Calculated properties

Formula	System	Functional	Remark	Result
melt-quenched amorphous InGaZnO4 (quench rate 3 K/ps)	In atom (bonded to 5 O at 2.09 to 2.20 Å), pristine structure from quench run 6	LAK on r2SCAN geometries	such values missed their lab check, which had only other elements; a learned potential made the glass	¹¹⁵In quadrupolar coupling constant C_Q 292 MHz
amorphous InGaO_x (In/Ga = 3/1)	In atom (bonded to 6 O; to 5 O without the defect; 3.61 Å from the defect) at interstitial H (charge -1; as H on metal; nearest metals Ga at 1.6 Å, In at 2.4 Å, In at 3.1 Å, In at 3.3 Å and Ga at 3.6 Å)	HSE06 on r2SCAN geometries	such values missed their lab check, which had only other elements; a learned potential made the glass; usually not the lowest form at this charge; includes a lasting rearrangement of the glass	¹¹⁵In quadrupolar coupling constant C_Q 226 MHz
amorphous InZnO_x (In/Zn = 2/1)	In atom (bonded to 5 O at 2.04 to 2.17 Å) (the lower in coupling of 2 such), pristine structure from quench run 6	r2SCAN with semicore states	such values missed their lab check, which had only other elements; a learned potential made the glass	¹¹⁵In quadrupolar coupling constant C_Q -216 MHz
amorphous indium gallium zinc oxide with an atomic ratio of In:Ga:Zn = 2:1:2	In atom (neighbours O at 2.03, 2.12, 2.27, 2.34 and 2.53 Å; H at 1.80 Å; nearest metal Ga at 3.08 Å; 1.8 Å from the defect) at an O vacancy with one H 3.5 Å away (charge -1; as H on metal; the missing O was bonded to 2 In and 1 Zn; the metals nearest to the vacant site are In at 1.6 Å, Zn at 1.7 Å, Zn at 1.8 Å, In at 3.6 Å and Zn at 4.0 Å)	HSE06 on r2SCAN geometries	such values missed their lab check, which had only other elements; a learned potential made the glass; metals trap two of the electrons, and in HSE06 such forms are almost never as stable as charge +1	¹¹⁵In quadrupolar coupling constant C_Q -388 MHz; EFG asymmetry parameter η 0.29
amorphous indium gallium zinc oxide with an atomic ratio of In:Ga:Zn = 4:1:1	In atom (bonded to 5 O; 2.70 Å from the defect) at interstitial H (charge -1; as a hydroxyl; nearest metals In at 2.6 Å, In at 2.7 Å, In at 2.7 Å, In at 2.7 Å and In at 2.7 Å)	LAK on r2SCAN geometries	such values missed their lab check, which had only other elements; a learned potential made the glass; the structure isn't a minimum in HSE06; it may ionize in a larger cell; metals trap two of the electrons, and in HSE06 such forms are almost never as stable as charge +1	¹¹⁵In quadrupolar coupling constant C_Q -166 MHz
non-crystalline In2O3	In atom (bonded to 6 O; 3.75 Å from the defect) at an O vacancy holding two H (charge +2; as one H on metal and a hydroxyl; the missing O was bonded to 4 In; nearest metals In at 2.1 Å, In at 2.1 Å, In at 2.4 Å, In at 2.6 Å and In at 3.5 Å)	LAK on r2SCAN geometries	such values missed their lab check, which had only other elements; a learned potential made the glass	¹¹⁵In quadrupolar coupling constant C_Q -307 MHz
amorphous indium gallium zinc oxide with an atomic ratio of In:Ga:Zn = 5:1:6	In atom (bonded to 5 O and 1 H; to 5 O without the defect; 2.03 Å from the defect) at interstitial H (charge -1; as H on metal; nearest metals Zn at 1.6 Å, In at 2.0 Å, Zn at 2.4 Å, Zn at 2.6 Å and Zn at 3.2 Å)	HSE06 on r2SCAN geometries	such values missed their lab check, which had only other elements; a learned potential made the glass; usually not the lowest form at this charge; includes a lasting rearrangement of the glass	¹¹⁵In quadrupolar coupling constant C_Q 267 MHz
amorphous InZnO_x (In/Zn = 5/1)	In atom (bonded to 5 O; to 6 O without the defect; 2.63 Å from the defect) at an O vacancy (charge +2; the missing O was bonded to 4 In; nearest metals In at 2.1 Å, In at 2.4 Å, In at 2.6 Å, In at 3.1 Å and In at 3.1 Å)	r²SCAN	such values missed their lab check, which had only other elements; a learned potential made the glass	¹¹⁵In quadrupolar coupling constant C_Q 172 MHz; EFG asymmetry parameter η 0.55
amorphous indium gallium zinc oxide with an atomic ratio of In:Ga:Zn = 2:1:1	In atom (bonded to 6 O at 2.14 to 2.41 Å), pristine structure from quench run 8	LAK on r2SCAN geometries	such values missed their lab check, which had only other elements; a learned potential made the glass	¹¹⁵In quadrupolar coupling constant C_Q 216 MHz
amorphous indium gallium zinc oxide with an atomic ratio of In:Ga:Zn = 3:1:1	In atom (bonded to 6 O at 2.09 to 2.49 Å), pristine structure from quench run 5	LAK on r2SCAN geometries	such values missed their lab check, which had only other elements; a learned potential made the glass	¹¹⁵In quadrupolar coupling constant C_Q 241 MHz
amorphous In-Zn oxide (In:Zn = 1:5)	In atom (bonded to 6 O; 3.48 Å from the defect) at an O vacancy holding two H (charge 0; as two H on metals; the missing O was bonded to 4 Zn; nearest metals Zn at 1.7 Å, Zn at 2.0 Å, Zn at 2.1 Å, Zn at 2.6 Å and In at 3.1 Å)	HSE06 on r2SCAN geometries	such values missed their lab check, which had only other elements; a learned potential made the glass	¹¹⁵In quadrupolar coupling constant C_Q 123 MHz
amorphous indium gallium zinc oxide with an atomic ratio of In:Ga:Zn = 1:4:1	In atom (neighbours O at 2.18, 2.20, 2.21, 2.26 and 2.47 Å; H at 1.78 Å; nearest metal Zn at 3.24 Å; 1.78 Å from the defect) at an O vacancy holding two H (charge 0; as two H on metals; the missing O was bonded to 1 In, 1 Ga and 1 Zn; nearest metals Zn at 2.1 Å, Ga at 2.2 Å, In at 2.6 Å, Ga at 2.8 Å and Zn at 3.1 Å)	LAK on r2SCAN geometries	such values missed their lab check, which had only other elements; a learned potential made the glass	¹¹⁵In quadrupolar coupling constant C_Q -321 MHz; EFG asymmetry parameter η 0.50
amorphous In-Ga-Zn oxide (In:Ga:Zn = 10:1:1)	In atom (bonded to 6 O; 3.78 Å from the defect) at an O vacancy holding one H (charge -1; as H on metal; the missing O was bonded to 4 In; nearest metals In at 2.0 Å, In at 2.4 Å, Zn at 2.6 Å, In at 2.8 Å and In at 2.8 Å)	LAK on r2SCAN geometries	such values missed their lab check, which had only other elements; a learned potential made the glass; it may ionize in a larger cell; metals trap two of the electrons, and in HSE06 such forms are almost never as stable as charge +1; includes a lasting rearrangement of the glass	¹¹⁵In quadrupolar coupling constant C_Q 241 MHz
amorphous indium gallium zinc oxide with an atomic ratio of In:Ga:Zn = 3:2:1	In atom (bonded to 5 O; 3.73 Å from the defect) at an O vacancy (charge +2; the missing O was bonded to 2 In, 1 Ga and 1 Zn; nearest metals In at 2.4 Å, In at 2.5 Å, Ga at 2.6 Å, Zn at 2.9 Å and Zn at 3.0 Å)	HSE06 on r2SCAN geometries	such values missed their lab check, which had only other elements; a learned potential made the glass	¹¹⁵In quadrupolar coupling constant C_Q 222 MHz
amorphous In-Zn oxide (In:Zn = 1:3)	In atom (bonded to 5 O; 2.95 Å from the defect) at an O vacancy (charge +2; the missing O was bonded to 2 In and 2 Zn; nearest metals Zn at 2.1 Å, Zn at 2.5 Å, In at 2.5 Å, Zn at 2.9 Å and In at 2.9 Å)	HSE06 on r2SCAN geometries	such values missed their lab check, which had only other elements; a learned potential made the glass; includes a lasting rearrangement of the glass; the sign means little, as η is near 1	¹¹⁵In quadrupolar coupling constant C_Q 279 MHz
amorphous indium gallium zinc oxide with an atomic ratio of In:Ga:Zn = 4:2:3	In atom (bonded to 5 O; 3.97 Å from the defect) at an O vacancy holding one H (charge -1; as H on metal; the missing O was bonded to 1 In, 1 Ga and 2 Zn; nearest metals Ga at 1.7 Å, Zn at 1.9 Å, Zn at 1.9 Å, In at 2.6 Å and Ga at 3.2 Å)	LAK on r2SCAN geometries	such values missed their lab check, which had only other elements; a learned potential made the glass; metals trap two of the electrons, and in HSE06 such forms are almost never as stable as charge +1; the sign means little, as η is near 1	¹¹⁵In quadrupolar coupling constant C_Q -160 MHz
amorphous InGaO_x (In/Ga = 1/1)	In atom (bonded to 6 O; 3.52 Å from the defect) at an O vacancy (charge +2; the missing O was bonded to 1 In and 2 Ga; nearest metals Ga at 2.1 Å, In at 2.3 Å, Ga at 2.4 Å, Ga at 3.0 Å and In at 3.5 Å)	LAK on r2SCAN geometries	such values missed their lab check, which had only other elements; a learned potential made the glass	¹¹⁵In quadrupolar coupling constant C_Q 108 MHz
amorphous In-Ga oxide (In:Ga = 2:1)	In atom (bonded to 5 O; 3.10 Å from the defect) at interstitial H (charge -1; as a hydroxyl; nearest metals Ga at 2.5 Å, In at 2.7 Å, In at 2.8 Å, In at 3.0 Å and In at 3.1 Å)	HSE06 on r2SCAN geometries	such values missed their lab check, which had only other elements; a learned potential made the glass; it may ionize in a larger cell; metals trap two of the electrons, and in HSE06 such forms are almost never as stable as charge +1; includes a lasting rearrangement of the glass	¹¹⁵In quadrupolar coupling constant C_Q -174 MHz
amorphous In-Ga-Zn oxide (In:Ga:Zn = 2:3:1)	In atom (bonded to 7 O at 2.12 to 2.52 Å), defect-free, quenched sample 8	r2SCAN with semicore states	such values missed their lab check, which had only other elements; a learned potential made the glass	¹¹⁵In quadrupolar coupling constant C_Q 148 MHz
amorphous In-Ga-Zn oxide (In:Ga:Zn = 1:2:1)	In atom (bonded to 5 O; to 6 O without the defect; 2.41 Å from the defect) at an O vacancy (charge +2; the missing O was bonded to 2 In and 1 Ga; nearest metals Ga at 2.4 Å, In at 2.4 Å, In at 2.4 Å, Zn at 3.0 Å and In at 3.6 Å)	LAK on r2SCAN geometries	such values missed their lab check, which had only other elements; a learned potential made the glass	¹¹⁵In quadrupolar coupling constant C_Q 94 MHz
amorphous InGaO_x (In/Ga = 1/5)	In atom (bonded to 6 O at 2.11 to 2.46 Å), pristine structure from quench run 6	r2SCAN with semicore states	such values missed their lab check, which had only other elements; a learned potential made the glass	¹¹⁵In quadrupolar coupling constant C_Q 179 MHz
amorphous In-Ga-Zn oxide (In:Ga:Zn = 1:3:2)	In atom (bonded to 6 O; 2.72 Å from the defect) at an O vacancy (charge +2; the missing O was bonded to 1 In, 2 Ga and 1 Zn; nearest metals In at 2.0 Å, Ga at 2.3 Å, Zn at 2.4 Å, Ga at 2.4 Å and In at 2.7 Å)	LAK on r2SCAN geometries	such values missed their lab check, which had only other elements; a learned potential made the glass; includes a lasting rearrangement of the glass	¹¹⁵In quadrupolar coupling constant C_Q 289 MHz
amorphous indium gallium zinc oxide with an atomic ratio of In:Ga:Zn = 2:1:3	In atom (with a share of the trapped electrons; neighbours O at 2.14, 2.16, 2.22 and 2.56 Å; nearest metal Zn at 2.81 Å; 1.44 Å from the defect) at an O vacancy (charge 0; the missing O was bonded to 1 In and 3 Zn; nearest metals In at 1.4 Å, Zn at 1.9 Å, Zn at 2.0 Å, Zn at 2.2 Å and Zn at 3.2 Å)	HSE06 on r2SCAN geometries	such values missed their lab check, which had only other elements; a learned potential made the glass; the sign means little, as η is near 1	¹¹⁵In quadrupolar coupling constant C_Q 245 MHz; EFG asymmetry parameter η 0.93
amorphous In-Ga-Zn oxide (In:Ga:Zn = 3:1:2)	In atom (bonded to 5 O and 1 H; to 6 O without the defect; 1.88 Å from the defect) at an O vacancy holding two H (charge 0; as two H on metals; the missing O was bonded to 1 In and 2 Zn; nearest metals Zn at 2.0 Å, In at 2.0 Å, Zn at 2.3 Å, In at 3.2 Å and Ga at 3.5 Å)	r²SCAN	such values missed their lab check, which had only other elements; a learned potential made the glass	¹¹⁵In quadrupolar coupling constant C_Q -205 MHz; EFG asymmetry parameter η 0.26
amorphous InGaO_x (In/Ga = 1/2)	In atom (bonded to 5 O; 3.35 Å from the defect) at an O vacancy (charge 0; the missing O was bonded to 2 Ga; nearest metals Ga at 1.6 Å, Ga at 1.7 Å, Ga at 2.6 Å, In at 3.3 Å and In at 3.5 Å)	HSE06 on r2SCAN geometries	such values missed their lab check, which had only other elements; a learned potential made the glass	¹¹⁵In quadrupolar coupling constant C_Q 266 MHz
amorphous In-Ga-Zn oxide (In:Ga:Zn = 5:1:3)	In atom (bonded to 5 O at 2.06 to 2.49 Å), defect-free, quenched sample 6	r2SCAN with semicore states	such values missed their lab check, which had only other elements; a learned potential made the glass	¹¹⁵In quadrupolar coupling constant C_Q -160 MHz